Within scalar-relativistic Hartree-Fock, a single gas-phase pair of neutral Cr and Mn atoms (lowest-energy electronic solution found, vs. two non-interacting atoms) (remark: not checked against measurements) is found to have a two-body interaction energy at 0.5 Å separation of 1069.5 eV, a two-body interaction energy at 0.6 Å separation of 536.1 eV, a two-body interaction energy at 0.7 Å separation of 285.0 eV, a two-body interaction energy at 0.8 Å separation of 162.2 eV, a two-body interaction energy at 0.9 Å separation of 98.16 eV and a two-body interaction energy at 1 Å separation of 62.37 eV.
Within scalar-relativistic r2SCAN, a single gas-phase pair of neutral Sb and W atoms (lowest-energy electronic solution found, vs. two non-interacting atoms) (remark: not checked against measurements; lacks spin-orbit coupling, which matters here) is found to have a two-body interaction energy at 1.8 Å separation of 7.839 eV, a two-body interaction energy at 2 Å separation of 0.946 eV, a two-body interaction energy at 2.2 Å separation of -1.812 eV and a two-body interaction energy at 2.4 Å separation of -2.626 eV.
Within scalar-relativistic r2SCAN, an isolated pair of neutral Ti and Lu atoms (lowest electronic state found, relative to the separate atoms) (remark: not checked against measurements; r2SCAN's free Ti atom has a configuration that isn't the lowest in CCSD(T)) is found to have a two-body interaction energy at 1 Å separation of 126.9 eV, a two-body interaction energy at 1.1 Å separation of 78.73 eV, a two-body interaction energy at 1.2 Å separation of 49.57 eV, a two-body interaction energy at 1.3 Å separation of 31.32 eV, a two-body interaction energy at 1.4 Å separation of 19.44 eV and a two-body interaction energy at 1.5 Å separation of 11.89 eV.
Within scalar-relativistic LDA, a single gas-phase pair of neutral As and Au atoms (lowest-energy electronic solution found, vs. two non-interacting atoms) (remark: not checked against measurements) is found to have a two-body interaction energy at 1.4 Å separation of 28.82 eV, a two-body interaction energy at 1.5 Å separation of 16.46 eV, a two-body interaction energy at 1.6 Å separation of 8.590 eV, a two-body interaction energy at 1.8 Å separation of 0.476 eV, a two-body interaction energy at 2 Å separation of -2.523 eV and a two-body interaction energy at 2.2 Å separation of -3.347 eV.
a single gas-phase pair of neutral Ni and Tl atoms (lowest-energy electronic solution found, vs. two non-interacting atoms) was studied in scalar-relativistic PBE0 (remark: not checked against measurements), where its two-body interaction energy at 0.35 Å separation equals 7987.3 eV, its two-body interaction energy at 0.4 Å separation equals 5453.4 eV, its two-body interaction energy at 0.45 Å separation equals 3852.9 eV, its two-body interaction energy at 0.5 Å separation equals 2778.0 eV, its two-body interaction energy at 0.6 Å separation equals 1470.6 eV and its two-body interaction energy at 0.7 Å separation equals 814.3 eV.
Within scalar-relativistic CCSD(T), a single gas-phase pair of neutral In and Tl atoms (lowest-energy electronic solution found, vs. two non-interacting atoms) (remark: not checked against measurements) is found to have a two-body interaction energy at 0.9 Å separation of 531.2 eV, a two-body interaction energy at 1 Å separation of 339.7 eV and a two-body interaction energy at 1.1 Å separation of 222.4 eV.
an isolated pair of neutral Br and Os atoms (lowest electronic state found, relative to the separate atoms) was studied in scalar-relativistic r2SCAN (remark: not checked against measurements), where its two-body interaction energy at 0.8 Å separation equals 550.9 eV, its two-body interaction energy at 0.9 Å separation equals 339.9 eV and its two-body interaction energy at 1 Å separation equals 212.4 eV.
Within scalar-relativistic LDA, an isolated neutral Ir–Ir atom pair (lowest-energy electronic solution found, vs. two non-interacting atoms) (remark: not checked against measurements) is found to have a two-body interaction energy at 1 Å separation of 303.3 eV.